Relaxed structures from a DFT study of Pd at the (11-22)[1-100] symmetric tilt grain boundary in hcp Ru

They can include metastable forms and reference structures, such as a clean host or a free molecule. Learned potentials proposed many of the starting structures, and made any amorphous part.

A periodic cell (PdRu175), relaxed in r2SCAN with the first 24 atoms held:
176
Lattice="9.3673 5.0477 0 0 10.0955 0 0 0 25.3809" pbc="T T T"
Ru 0.763 2.331 0
Ru 1.579 4.855 0
Ru 6.263 4.855 0
Ru 0.763 7.378 0
Ru 5.446 7.378 0
Ru 1.579 9.902 0
Ru 6.263 9.902 0
Ru 5.446 12.426 0
Ru 3.11 3.063 1.249
Ru 3.916 5.587 1.249
Ru 8.599 5.587 1.249
Ru 3.11 8.111 1.249
Ru 7.793 8.111 1.249
Ru 3.916 10.635 1.249
Ru 8.599 10.635 1.249
Ru 7.793 13.159 1.249
Ru 3.11 3.063 24.132
Ru 3.916 5.587 24.132
Ru 8.599 5.587 24.132
Ru 3.11 8.111 24.132
Ru 7.793 8.111 24.132
Ru 3.916 10.635 24.132
Ru 8.599 10.635 24.132
Ru 7.793 13.159 24.132
Ru 1.579 1.249 2.322
Ru 0.763 3.772 2.325
Ru 5.446 3.772 2.325
Ru 1.579 6.296 2.321
Ru 6.263 6.296 2.321
Ru 0.762 8.819 2.325
Ru 5.446 8.82 2.325
Ru 6.263 11.345 2.323
Ru 3.119 4.496 3.505
Ru 7.803 4.496 3.506
Ru 3.907 7.019 3.504
Ru 8.591 7.019 3.504
Ru 3.118 9.543 3.505
Ru 7.802 9.543 3.505
Ru 3.907 12.066 3.503
Ru 8.59 12.067 3.504
Ru 1.562 2.691 4.622
Ru 0.782 5.217 4.622
Ru 5.466 5.218 4.624
Ru 1.561 7.74 4.622
Ru 6.245 7.74 4.623
Ru 0.782 10.265 4.623
Ru 5.466 10.263 4.625
Ru 6.245 12.786 4.622
Ru 3.906 3.428 5.784
Ru 3.122 5.955 5.782
Ru 7.806 5.955 5.783
Ru 3.905 8.477 5.777
Ru 8.589 8.477 5.782
Ru 3.124 11.003 5.783
Ru 7.807 11.002 5.784
Ru 8.591 13.525 5.783
Ru 0.78 1.616 6.905
Ru 1.563 4.139 6.903
Ru 6.247 4.14 6.907
Ru 0.781 6.665 6.906
Ru 5.463 6.663 6.906
Ru 1.565 9.188 6.904
Ru 6.247 9.188 6.905
Ru 5.465 11.714 6.906
Ru 3.124 2.358 8.063
Ru 3.904 4.878 8.062
Ru 8.587 4.876 8.065
Ru 3.127 7.404 8.065
Ru 7.809 7.404 8.069
Ru 3.903 9.931 8.074
Ru 8.59 9.925 8.065
Ru 7.808 12.452 8.065
Ru 0.779 3.077 9.182
Ru 5.464 3.076 9.191
Ru 1.568 5.596 9.178
Ru 6.253 5.597 9.182
Ru 0.778 8.117 9.185
Ru 5.464 8.12 9.186
Ru 1.569 10.647 9.181
Ru 6.252 10.646 9.181
Ru 3.103 3.816 10.347
Ru 3.919 11.357 10.342
Ru 3.924 6.319 10.367
Ru 8.617 6.325 10.367
Ru 3.107 8.839 10.362
Ru 7.793 8.845 10.369
Ru 8.6 11.373 10.373
Ru 7.795 13.9 10.367
Ru 1.56 1.971 11.442
Ru 0.774 4.508 11.439
Ru 5.462 4.525 11.436
Ru 1.576 7.031 11.439
Ru 6.262 7.029 11.438
Ru 0.772 9.55 11.439
Ru 5.452 9.554 11.442
Ru 6.287 12.072 11.433
Pd 3.925 2.678 12.692
Ru 7.802 5.24 12.691
Ru 3.111 5.258 12.692
Ru 3.919 7.756 12.692
Ru 8.608 7.765 12.692
Ru 3.099 10.255 12.691
Ru 7.794 10.282 12.692
Ru 8.614 12.809 12.692
Ru 1.562 1.973 13.941
Ru 0.773 4.508 13.942
Ru 5.463 4.526 13.945
Ru 1.578 7.032 13.942
Ru 6.265 7.03 13.943
Ru 0.772 9.55 13.942
Ru 5.452 9.554 13.94
Ru 6.288 12.073 13.949
Ru 3.103 3.817 15.037
Ru 3.925 6.317 15.015
Ru 8.618 6.325 15.015
Ru 3.107 8.838 15.021
Ru 7.793 8.845 15.015
Ru 3.919 11.356 15.039
Ru 8.601 11.373 15.009
Ru 7.795 13.898 15.017
Ru 0.778 3.077 16.201
Ru 5.463 3.076 16.192
Ru 1.568 5.596 16.204
Ru 6.253 5.597 16.2
Ru 0.777 8.116 16.198
Ru 5.463 8.12 16.197
Ru 1.569 10.646 16.201
Ru 6.252 10.646 16.202
Ru 3.124 2.358 17.317
Ru 3.906 4.879 17.32
Ru 8.589 4.878 17.316
Ru 3.126 7.404 17.316
Ru 7.809 7.404 17.312
Ru 3.905 9.932 17.307
Ru 8.591 9.927 17.316
Ru 7.808 12.452 17.315
Ru 0.779 1.617 18.478
Ru 1.563 4.141 18.479
Ru 6.247 4.141 18.474
Ru 0.781 6.666 18.477
Ru 5.463 6.663 18.476
Ru 1.565 9.19 18.478
Ru 6.247 9.19 18.477
Ru 5.465 11.716 18.477
Ru 3.907 3.428 19.597
Ru 3.123 5.954 19.599
Ru 7.806 5.954 19.598
Ru 3.906 8.477 19.603
Ru 8.589 8.477 19.598
Ru 3.125 11.002 19.598
Ru 7.807 11.001 19.598
Ru 8.591 13.525 19.598
Ru 1.563 2.691 20.761
Ru 0.781 5.216 20.76
Ru 5.466 5.216 20.759
Ru 1.563 7.74 20.76
Ru 6.247 7.74 20.759
Ru 0.782 10.263 20.759
Ru 5.465 10.262 20.757
Ru 6.247 12.786 20.76
Ru 3.12 4.498 21.876
Ru 7.804 4.497 21.875
Ru 3.909 7.021 21.877
Ru 8.593 7.02 21.877
Ru 3.12 9.544 21.876
Ru 7.803 9.544 21.875
Ru 3.909 12.067 21.877
Ru 8.592 12.068 21.877
Ru 1.58 1.25 23.058
Ru 0.763 3.773 23.056
Ru 5.446 3.772 23.056
Ru 1.58 6.298 23.058
Ru 6.264 6.298 23.058
Ru 0.762 8.82 23.057
Ru 5.447 8.821 23.057
Ru 6.264 11.346 23.057

A periodic cell (PdRu175), relaxed in r2SCAN with the first 24 atoms held:
176
Lattice="9.3673 5.0477 0 0 10.0955 0 0 0 25.3809" pbc="T T T"
Ru 0.763 2.331 0
Ru 1.579 4.855 0
Ru 6.263 4.855 0
Ru 0.763 7.378 0
Ru 5.446 7.378 0
Ru 1.579 9.902 0
Ru 6.263 9.902 0
Ru 5.446 12.426 0
Ru 3.11 3.063 1.249
Ru 3.916 5.587 1.249
Ru 8.599 5.587 1.249
Ru 3.11 8.111 1.249
Ru 7.793 8.111 1.249
Ru 3.916 10.635 1.249
Ru 8.599 10.635 1.249
Ru 7.793 13.159 1.249
Ru 3.11 3.063 24.132
Ru 3.916 5.587 24.132
Ru 8.599 5.587 24.132
Ru 3.11 8.111 24.132
Ru 7.793 8.111 24.132
Ru 3.916 10.635 24.132
Ru 8.599 10.635 24.132
Ru 7.793 13.159 24.132
Ru 1.579 1.249 2.321
Ru 0.762 3.773 2.324
Ru 5.447 3.772 2.325
Ru 1.58 6.297 2.322
Ru 6.263 6.297 2.322
Ru 0.762 8.819 2.323
Ru 5.446 8.82 2.324
Ru 6.262 11.345 2.321
Ru 3.119 4.497 3.505
Ru 7.802 4.496 3.504
Ru 3.906 7.021 3.505
Ru 8.591 7.019 3.502
Ru 3.118 9.543 3.506
Ru 7.802 9.544 3.505
Ru 3.906 12.067 3.503
Ru 8.59 12.068 3.504
Ru 1.561 2.69 4.623
Ru 0.782 5.218 4.622
Ru 5.464 5.219 4.623
Ru 1.561 7.741 4.618
Ru 6.243 7.74 4.623
Ru 0.784 10.266 4.624
Ru 5.465 10.265 4.623
Ru 6.246 12.788 4.623
Ru 3.906 3.43 5.784
Ru 3.122 5.953 5.784
Ru 7.804 5.954 5.781
Ru 3.904 8.48 5.779
Ru 8.588 8.478 5.781
Ru 3.123 11.007 5.782
Ru 7.805 11.003 5.783
Ru 8.589 13.527 5.778
Ru 0.777 1.621 6.899
Ru 1.561 4.141 6.901
Ru 6.246 4.14 6.905
Ru 0.78 6.668 6.905
Ru 5.465 6.667 6.909
Ru 1.563 9.192 6.915
Ru 6.248 9.191 6.905
Ru 5.463 11.716 6.907
Ru 3.123 2.354 8.068
Ru 3.903 4.88 8.061
Ru 8.587 4.878 8.064
Ru 3.127 7.407 8.065
Ru 7.807 7.406 8.058
Ru 3.904 9.928 8.063
Ru 8.586 9.927 8.057
Ru 7.806 12.447 8.065
Ru 0.776 3.095 9.171
Ru 5.466 3.082 9.186
Ru 1.569 5.604 9.182
Ru 6.266 5.601 9.189
Ru 0.778 8.121 9.185
Ru 5.463 8.126 9.187
Ru 1.563 10.636 9.159
Ru 6.243 10.648 9.192
Ru 8.579 6.305 10.343
Ru 3.119 3.84 10.352
Ru 3.923 6.323 10.362
Ru 3.107 8.844 10.37
Ru 7.793 8.84 10.365
Ru 3.942 11.374 10.352
Ru 8.605 11.366 10.369
Ru 7.791 13.886 10.369
Pd 1.568 1.973 11.438
Ru 0.764 4.529 11.43
Ru 5.455 4.512 11.444
Ru 1.571 7.032 11.441
Ru 6.26 7.035 11.444
Ru 5.453 9.553 11.441
Ru 6.258 12.077 11.442
Ru 0.772 9.538 11.454
Ru 3.936 2.706 12.709
Ru 3.112 5.234 12.685
Ru 7.789 5.239 12.689
Ru 3.925 7.761 12.693
Ru 8.597 7.762 12.713
Ru 3.122 10.28 12.71
Ru 7.784 10.286 12.697
Ru 8.604 12.806 12.694
Ru 0.776 4.503 13.938
Ru 5.458 4.507 13.941
Ru 1.58 7.028 13.941
Ru 6.268 7.035 13.941
Ru 0.77 9.545 13.943
Ru 5.446 9.555 13.942
Ru 6.256 12.079 13.945
Ru 1.575 1.98 13.989
Ru 3.109 3.799 15.021
Ru 3.925 6.317 15.017
Ru 8.608 6.318 15.019
Ru 3.108 8.836 15.018
Ru 7.792 8.844 15.021
Ru 3.929 11.371 15.025
Ru 8.609 11.365 15.016
Ru 7.79 13.889 15.018
Ru 0.78 3.076 16.202
Ru 5.463 3.075 16.201
Ru 1.568 5.597 16.199
Ru 6.252 5.597 16.199
Ru 0.781 8.12 16.199
Ru 5.462 8.121 16.198
Ru 1.566 10.648 16.193
Ru 6.254 10.645 16.199
Ru 3.126 2.355 17.318
Ru 3.906 4.878 17.316
Ru 8.589 4.877 17.318
Ru 3.124 7.402 17.316
Ru 7.808 7.402 17.317
Ru 3.904 9.925 17.319
Ru 8.589 9.922 17.315
Ru 7.809 12.452 17.316
Ru 0.782 1.615 18.477
Ru 1.564 4.14 18.479
Ru 6.249 4.141 18.478
Ru 0.781 6.665 18.477
Ru 5.465 6.664 18.476
Ru 1.566 9.187 18.482
Ru 6.248 9.188 18.478
Ru 5.465 11.712 18.477
Ru 3.908 3.428 19.6
Ru 3.124 5.952 19.599
Ru 7.807 5.952 19.599
Ru 3.908 8.475 19.599
Ru 8.591 8.476 19.6
Ru 3.124 11 19.599
Ru 7.808 11 19.598
Ru 8.591 13.523 19.598
Ru 1.563 2.691 20.761
Ru 0.782 5.215 20.759
Ru 5.466 5.215 20.759
Ru 1.563 7.738 20.761
Ru 6.247 7.738 20.761
Ru 0.781 10.262 20.76
Ru 5.466 10.262 20.759
Ru 6.247 12.786 20.761
Ru 3.12 4.497 21.876
Ru 7.804 4.496 21.876
Ru 3.909 7.019 21.877
Ru 8.593 7.019 21.877
Ru 3.12 9.544 21.877
Ru 7.804 9.545 21.876
Ru 3.909 12.067 21.877
Ru 8.592 12.067 21.877
Ru 1.58 1.25 23.058
Ru 0.763 3.772 23.057
Ru 5.446 3.772 23.057
Ru 1.581 6.298 23.058
Ru 6.264 6.298 23.058
Ru 0.763 8.82 23.057
Ru 5.446 8.82 23.057
Ru 6.264 11.345 23.058

A periodic cell (PdRu175), relaxed in r2SCAN with the first 24 atoms held:
176
Lattice="9.3673 5.0477 0 0 10.0955 0 0 0 25.3809" pbc="T T T"
Ru 0.763 2.331 0
Ru 1.579 4.855 0
Ru 6.263 4.855 0
Ru 0.763 7.378 0
Ru 5.446 7.378 0
Ru 1.579 9.902 0
Ru 6.263 9.902 0
Ru 5.446 12.426 0
Ru 3.11 3.063 1.249
Ru 3.916 5.587 1.249
Ru 8.599 5.587 1.249
Ru 3.11 8.111 1.249
Ru 7.793 8.111 1.249
Ru 3.916 10.635 1.249
Ru 8.599 10.635 1.249
Ru 7.793 13.159 1.249
Ru 3.11 3.063 24.132
Ru 3.916 5.587 24.132
Ru 8.599 5.587 24.132
Ru 3.11 8.111 24.132
Ru 7.793 8.111 24.132
Ru 3.916 10.635 24.132
Ru 8.599 10.635 24.132
Ru 7.793 13.159 24.132
Ru 1.579 1.25 2.321
Ru 0.763 3.772 2.325
Ru 5.447 3.773 2.325
Ru 1.579 6.299 2.322
Ru 6.263 6.298 2.324
Ru 0.763 8.82 2.325
Ru 5.446 8.819 2.325
Ru 6.263 11.344 2.321
Ru 3.119 4.497 3.504
Ru 7.802 4.497 3.505
Ru 3.908 7.021 3.5
Ru 8.589 7.02 3.503
Ru 3.12 9.546 3.506
Ru 7.803 9.545 3.506
Ru 3.908 12.065 3.505
Ru 8.592 12.068 3.504
Ru 1.561 2.692 4.621
Ru 0.783 5.219 4.623
Ru 5.467 5.215 4.625
Ru 1.563 7.742 4.621
Ru 6.243 7.742 4.62
Ru 0.782 10.265 4.621
Ru 5.467 10.27 4.622
Ru 6.247 12.788 4.625
Ru 3.906 3.432 5.777
Ru 3.125 5.959 5.784
Ru 7.807 5.957 5.784
Ru 3.906 8.482 5.793
Ru 8.591 8.48 5.782
Ru 3.122 11.007 5.779
Ru 7.807 11.005 5.784
Ru 8.591 13.526 5.781
Ru 0.781 1.621 6.904
Ru 1.566 4.141 6.9
Ru 6.251 4.14 6.902
Ru 0.779 6.66 6.907
Ru 5.467 6.666 6.906
Ru 1.565 9.191 6.904
Ru 6.25 9.19 6.902
Ru 5.464 11.711 6.909
Ru 3.121 2.379 8.045
Ru 3.901 9.919 8.045
Ru 3.906 4.88 8.067
Ru 8.6 4.88 8.067
Ru 3.126 7.402 8.067
Ru 7.81 7.403 8.066
Ru 8.58 9.928 8.072
Ru 7.812 12.456 8.066
Ru 0.784 3.074 9.183
Ru 5.476 3.102 9.168
Ru 1.568 5.602 9.185
Ru 6.255 5.598 9.183
Ru 0.782 8.121 9.187
Ru 5.464 8.12 9.186
Ru 1.562 10.641 9.173
Ru 6.267 10.643 9.184
Ru 3.099 3.823 10.361
Ru 3.921 6.32 10.366
Ru 8.607 6.324 10.364
Ru 3.11 8.816 10.387
Ru 7.794 8.845 10.367
Pd 3.921 11.373 10.371
Ru 8.608 11.372 10.367
Ru 7.795 13.895 10.368
Ru 0.773 4.509 11.443
Ru 5.451 4.504 11.441
Ru 1.575 7.033 11.447
Ru 6.271 7.027 11.444
Ru 5.48 9.515 11.449
Ru 0.77 9.556 11.439
Ru 1.558 1.982 11.458
Ru 6.29 12.085 11.451
Ru 3.913 2.712 12.719
Ru 3.108 5.236 12.693
Ru 7.792 5.236 12.696
Ru 3.925 7.76 12.697
Ru 8.617 7.757 12.684
Ru 3.097 10.269 12.729
Ru 7.792 10.28 12.698
Ru 8.6 12.803 12.684
Ru 1.576 1.984 13.949
Ru 0.769 4.507 13.943
Ru 5.455 4.505 13.943
Ru 1.575 7.027 13.943
Ru 6.259 7.031 13.944
Ru 0.767 9.55 13.942
Ru 5.448 9.552 13.94
Ru 6.259 12.076 13.944
Ru 3.111 3.792 15.014
Ru 3.925 6.321 15.022
Ru 8.606 6.318 15.02
Ru 3.105 8.846 15.016
Ru 7.792 8.84 15.016
Ru 3.925 11.366 15.022
Ru 8.608 11.367 15.02
Ru 7.788 13.891 15.016
Ru 0.776 3.074 16.199
Ru 5.462 3.074 16.2
Ru 1.567 5.595 16.199
Ru 6.25 5.596 16.199
Ru 0.777 8.121 16.198
Ru 5.46 8.12 16.2
Ru 1.564 10.644 16.2
Ru 6.25 10.643 16.2
Ru 3.124 2.353 17.316
Ru 3.904 4.877 17.317
Ru 8.588 4.876 17.316
Ru 3.123 7.399 17.318
Ru 7.807 7.402 17.316
Ru 3.904 9.924 17.318
Ru 8.588 9.926 17.317
Ru 7.807 12.449 17.316
Ru 0.78 1.616 18.477
Ru 1.563 4.14 18.478
Ru 6.247 4.14 18.478
Ru 0.779 6.664 18.477
Ru 5.463 6.665 18.477
Ru 1.563 9.186 18.477
Ru 6.247 9.188 18.477
Ru 5.463 11.712 18.478
Ru 3.906 3.428 19.599
Ru 3.122 5.952 19.599
Ru 7.806 5.952 19.598
Ru 3.906 8.475 19.599
Ru 8.589 8.475 19.599
Ru 3.122 10.999 19.598
Ru 7.806 11 19.598
Ru 8.589 13.523 19.599
Ru 1.562 2.69 20.76
Ru 0.781 5.214 20.759
Ru 5.465 5.214 20.76
Ru 1.562 7.738 20.761
Ru 6.246 7.738 20.76
Ru 0.781 10.262 20.759
Ru 5.465 10.262 20.759
Ru 6.246 12.786 20.76
Ru 3.119 4.496 21.876
Ru 7.803 4.496 21.876
Ru 3.908 7.019 21.877
Ru 8.592 7.02 21.877
Ru 3.119 9.544 21.876
Ru 7.803 9.544 21.876
Ru 3.908 12.067 21.877
Ru 8.592 12.067 21.877
Ru 1.58 1.25 23.058
Ru 0.762 3.772 23.057
Ru 5.446 3.772 23.057
Ru 1.58 6.297 23.058
Ru 6.263 6.298 23.058
Ru 0.762 8.82 23.057
Ru 5.446 8.82 23.056
Ru 6.263 11.345 23.058

A periodic cell (PdRu175), relaxed in r2SCAN with the first 24 atoms held:
176
Lattice="9.3673 5.0477 0 0 10.0955 0 0 0 25.3809" pbc="T T T"
Ru 0.763 2.331 0
Ru 1.579 4.855 0
Ru 6.263 4.855 0
Ru 0.763 7.378 0
Ru 5.446 7.378 0
Ru 1.579 9.902 0
Ru 6.263 9.902 0
Ru 5.446 12.426 0
Ru 3.11 3.063 1.249
Ru 3.916 5.587 1.249
Ru 8.599 5.587 1.249
Ru 3.11 8.111 1.249
Ru 7.793 8.111 1.249
Ru 3.916 10.635 1.249
Ru 8.599 10.635 1.249
Ru 7.793 13.159 1.249
Ru 3.11 3.063 24.132
Ru 3.916 5.587 24.132
Ru 8.599 5.587 24.132
Ru 3.11 8.111 24.132
Ru 7.793 8.111 24.132
Ru 3.916 10.635 24.132
Ru 8.599 10.635 24.132
Ru 7.793 13.159 24.132
Ru 1.578 1.249 2.322
Ru 0.761 3.768 2.325
Ru 5.448 3.772 2.325
Ru 1.579 6.297 2.32
Ru 6.262 6.297 2.322
Ru 0.762 8.821 2.32
Ru 5.445 8.819 2.325
Ru 6.264 11.345 2.322
Ru 3.12 4.495 3.505
Ru 7.804 4.498 3.504
Ru 3.907 7.018 3.504
Ru 8.59 7.021 3.502
Ru 3.117 9.545 3.502
Ru 7.802 9.543 3.507
Ru 3.908 12.065 3.502
Ru 8.59 12.063 3.505
Ru 1.562 2.695 4.618
Ru 0.783 5.217 4.62
Ru 5.465 5.218 4.624
Ru 1.56 7.741 4.622
Ru 6.246 7.74 4.623
Ru 0.782 10.266 4.635
Ru 5.466 10.264 4.624
Ru 6.245 12.788 4.624
Ru 3.908 3.432 5.778
Ru 3.122 5.954 5.777
Ru 7.807 5.955 5.782
Ru 3.908 8.47 5.783
Ru 8.591 8.476 5.785
Ru 3.122 11.003 5.782
Ru 7.803 11.002 5.781
Ru 8.587 13.524 5.783
Ru 0.785 1.607 6.89
Ru 6.248 4.14 6.906
Ru 1.57 4.161 6.88
Ru 0.78 6.665 6.908
Ru 5.474 6.666 6.915
Ru 1.564 9.185 6.906
Ru 6.244 9.191 6.905
Ru 5.451 11.714 6.912
Ru 8.574 9.952 8.047
Ru 3.142 2.344 8.053
Ru 3.903 4.873 8.065
Ru 8.588 4.875 8.071
Ru 3.125 7.404 8.068
Ru 7.787 7.397 8.059
Ru 3.903 9.917 8.067
Ru 7.805 12.453 8.066
Pd 0.774 3.071 9.178
Ru 5.465 3.073 9.188
Ru 1.572 5.624 9.177
Ru 6.249 5.594 9.187
Ru 0.781 8.119 9.188
Ru 5.463 8.12 9.188
Ru 1.571 10.614 9.199
Ru 6.248 10.645 9.186
Ru 3.12 3.799 10.379
Ru 3.92 6.323 10.366
Ru 8.593 6.288 10.387
Ru 3.107 8.841 10.372
Ru 7.769 8.846 10.376
Ru 3.924 11.367 10.369
Ru 8.61 11.365 10.366
Ru 7.787 13.885 10.372
Ru 5.436 4.503 11.438
Ru 1.573 7.023 11.447
Ru 6.253 7.021 11.446
Ru 5.465 9.548 11.438
Ru 6.259 12.073 11.445
Ru 1.58 1.975 11.459
Ru 0.776 4.495 11.46
Ru 0.77 9.549 11.451
Ru 3.928 2.711 12.702
Ru 3.112 5.236 12.697
Ru 7.79 5.239 12.696
Ru 3.924 7.766 12.694
Ru 8.606 7.759 12.696
Ru 3.103 10.291 12.7
Ru 7.788 10.283 12.698
Ru 8.605 12.805 12.697
Ru 1.576 1.984 13.942
Ru 0.768 4.511 13.938
Ru 5.457 4.507 13.94
Ru 1.579 7.032 13.943
Ru 6.26 7.032 13.943
Ru 0.77 9.554 13.945
Ru 5.452 9.555 13.94
Ru 6.263 12.079 13.944
Ru 3.106 3.797 15.021
Ru 3.925 6.319 15.019
Ru 8.606 6.322 15.021
Ru 3.107 8.844 15.017
Ru 7.791 8.843 15.019
Ru 3.925 11.368 15.02
Ru 8.607 11.37 15.02
Ru 7.791 13.891 15.019
Ru 0.778 3.074 16.198
Ru 5.461 3.075 16.198
Ru 1.567 5.598 16.2
Ru 6.251 5.598 16.2
Ru 0.779 8.121 16.198
Ru 5.461 8.122 16.198
Ru 1.567 10.646 16.202
Ru 6.25 10.645 16.2
Ru 3.124 2.355 17.315
Ru 3.905 4.879 17.316
Ru 8.588 4.879 17.317
Ru 3.124 7.404 17.316
Ru 7.807 7.403 17.315
Ru 3.905 9.926 17.316
Ru 8.589 9.928 17.317
Ru 7.807 12.45 17.316
Ru 0.78 1.617 18.477
Ru 1.564 4.141 18.477
Ru 6.247 4.141 18.477
Ru 0.78 6.665 18.477
Ru 5.464 6.666 18.477
Ru 1.564 9.189 18.477
Ru 6.247 9.189 18.477
Ru 5.464 11.713 18.477
Ru 3.906 3.429 19.599
Ru 3.123 5.953 19.598
Ru 7.807 5.954 19.599
Ru 3.906 8.477 19.599
Ru 8.59 8.477 19.599
Ru 3.123 11.001 19.598
Ru 7.806 11.002 19.598
Ru 8.59 13.524 19.599
Ru 1.563 2.692 20.76
Ru 0.782 5.216 20.759
Ru 5.465 5.215 20.759
Ru 1.563 7.739 20.761
Ru 6.246 7.739 20.76
Ru 0.781 10.263 20.759
Ru 5.465 10.263 20.759
Ru 6.246 12.787 20.76
Ru 3.119 4.497 21.876
Ru 7.803 4.497 21.875
Ru 3.908 7.02 21.877
Ru 8.592 7.02 21.877
Ru 3.12 9.545 21.876
Ru 7.803 9.544 21.876
Ru 3.908 12.068 21.877
Ru 8.592 12.068 21.877
Ru 1.58 1.25 23.057
Ru 0.762 3.773 23.057
Ru 5.446 3.773 23.057
Ru 1.58 6.298 23.058
Ru 6.264 6.298 23.058
Ru 0.762 8.82 23.056
Ru 5.446 8.82 23.056
Ru 6.264 11.346 23.058

A slab (PdRu175, net moment 0.2 μB), relaxed in r2SCAN with the first 24 atoms held:
176
Lattice="9.3673 5.0477 0 0 10.0955 0 0 0 36.82" pbc="T T F"
Ru 3.11 3.058 16.586
Ru 3.917 5.582 16.586
Ru 8.601 5.582 16.586
Ru 3.11 8.106 16.586
Ru 7.793 8.106 16.586
Ru 3.917 10.629 16.586
Ru 8.601 10.63 16.586
Ru 7.793 13.153 16.586
Ru 0.765 2.327 17.836
Ru 1.579 4.851 17.836
Ru 6.262 4.851 17.836
Ru 0.765 7.375 17.836
Ru 5.448 7.375 17.836
Ru 1.579 9.899 17.836
Ru 6.262 9.899 17.836
Ru 5.448 12.423 17.836
Ru 3.112 3.066 19.086
Ru 3.915 5.59 19.086
Ru 8.599 5.59 19.086
Ru 3.112 8.114 19.086
Ru 7.795 8.114 19.086
Ru 3.915 10.637 19.086
Ru 8.599 10.637 19.086
Ru 7.795 13.161 19.086
Ru 1.54 1.993 6.498
Ru 0.804 4.513 6.497
Ru 5.488 4.513 6.497
Ru 1.539 7.041 6.498
Ru 6.223 7.041 6.498
Ru 0.804 9.56 6.497
Ru 5.488 9.56 6.497
Ru 6.223 12.088 6.498
Ru 3.142 3.807 7.473
Ru 3.887 6.331 7.472
Ru 8.571 6.331 7.472
Ru 3.142 8.855 7.473
Ru 7.825 8.855 7.473
Ru 3.887 11.379 7.472
Ru 8.571 11.379 7.472
Ru 7.825 13.902 7.473
Ru 0.764 3.061 8.645
Ru 5.447 3.061 8.645
Ru 1.58 5.585 8.644
Ru 6.264 5.585 8.644
Ru 0.764 8.108 8.645
Ru 5.447 8.108 8.645
Ru 1.58 10.633 8.644
Ru 6.264 10.633 8.644
Ru 3.132 2.359 9.763
Ru 3.895 4.882 9.761
Ru 8.579 4.882 9.761
Ru 3.132 7.406 9.763
Ru 7.815 7.407 9.763
Ru 3.895 9.93 9.761
Ru 8.579 9.93 9.761
Ru 7.815 12.454 9.763
Ru 0.779 1.607 10.931
Ru 1.565 4.131 10.931
Ru 6.249 4.131 10.931
Ru 0.779 6.655 10.931
Ru 5.463 6.655 10.931
Ru 1.565 9.179 10.931
Ru 6.249 9.178 10.931
Ru 5.463 11.703 10.931
Ru 3.905 3.428 12.053
Ru 3.122 5.951 12.052
Ru 7.806 5.951 12.052
Ru 3.906 8.475 12.053
Ru 8.589 8.475 12.053
Ru 3.122 10.999 12.052
Ru 7.806 10.999 12.052
Ru 8.589 13.523 12.053
Ru 1.561 2.684 13.21
Ru 0.783 5.208 13.21
Ru 5.466 5.208 13.21
Ru 1.561 7.731 13.21
Ru 6.245 7.731 13.21
Ru 0.783 10.256 13.21
Ru 5.466 10.256 13.21
Ru 6.245 12.779 13.21
Ru 3.119 4.49 14.332
Ru 7.803 4.49 14.332
Ru 3.91 7.012 14.333
Ru 8.593 7.013 14.333
Ru 3.119 9.537 14.332
Ru 7.803 9.537 14.332
Ru 3.91 12.06 14.333
Ru 8.593 12.06 14.333
Ru 1.58 1.245 15.513
Ru 0.765 3.768 15.511
Ru 5.448 3.768 15.511
Ru 1.58 6.293 15.513
Ru 6.263 6.293 15.513
Ru 0.765 8.816 15.511
Ru 5.448 8.816 15.511
Ru 6.263 11.341 15.513
Ru 1.58 1.254 20.162
Ru 0.763 3.777 20.163
Ru 5.446 3.777 20.164
Ru 1.581 6.302 20.162
Ru 6.264 6.302 20.162
Ru 0.762 8.824 20.164
Ru 5.446 8.825 20.163
Ru 6.264 11.349 20.163
Ru 3.121 4.499 21.343
Ru 7.805 4.498 21.344
Ru 3.908 7.021 21.342
Ru 8.592 7.02 21.342
Ru 3.121 9.546 21.344
Ru 7.804 9.545 21.344
Ru 3.908 12.068 21.343
Ru 8.591 12.068 21.342
Ru 1.563 2.692 22.46
Ru 0.782 5.217 22.461
Ru 5.465 5.216 22.462
Ru 1.563 7.741 22.461
Ru 6.246 7.741 22.462
Ru 0.783 10.265 22.461
Ru 5.466 10.264 22.463
Ru 6.247 12.788 22.461
Ru 3.907 3.423 23.62
Ru 3.123 5.949 23.618
Ru 7.805 5.952 23.619
Ru 3.907 8.476 23.615
Ru 8.589 8.475 23.619
Ru 3.124 11.002 23.621
Ru 7.806 10.999 23.619
Ru 8.592 13.522 23.618
Ru 1.561 9.204 24.749
Ru 6.245 9.203 24.749
Ru 0.784 1.63 24.752
Ru 1.559 4.152 24.754
Ru 6.242 4.154 24.755
Ru 0.783 6.677 24.755
Ru 5.467 6.673 24.757
Ru 5.468 11.728 24.753
Ru 3.122 2.35 25.898
Ru 3.904 4.865 25.895
Ru 8.593 4.867 25.887
Ru 3.122 7.396 25.882
Ru 7.807 7.392 25.893
Ru 3.907 9.927 25.901
Ru 8.592 9.915 25.891
Ru 7.803 12.442 25.888
Ru 1.56 5.61 27.047
Ru 6.243 5.614 27.049
Ru 0.788 8.129 27.043
Ru 5.478 8.138 27.045
Ru 0.794 3.091 27.052
Ru 5.463 3.091 27.053
Ru 1.555 10.666 27.054
Ru 6.237 10.666 27.053
Ru 3.108 3.812 28.179
Ru 3.928 6.319 28.153
Ru 8.623 6.319 28.176
Ru 3.109 8.835 28.158
Ru 7.787 8.845 28.171
Ru 3.921 11.348 28.177
Ru 8.594 11.371 28.182
Ru 7.795 13.901 28.163
Ru 1.508 1.998 29.337
Ru 0.801 4.543 29.333
Ru 5.479 4.556 29.336
Ru 1.546 7.052 29.34
Ru 6.23 7.06 29.338
Ru 0.806 9.569 29.341
Ru 5.491 9.597 29.348
Ru 6.273 12.103 29.308
Ru 7.831 5.248 30.321
Ru 3.159 5.296 30.309
Ru 3.893 7.771 30.302
Ru 8.558 7.779 30.318
Ru 3.114 10.236 30.31
Ru 7.838 10.289 30.329
Ru 8.568 12.832 30.318
Pd 3.895 2.695 30.465
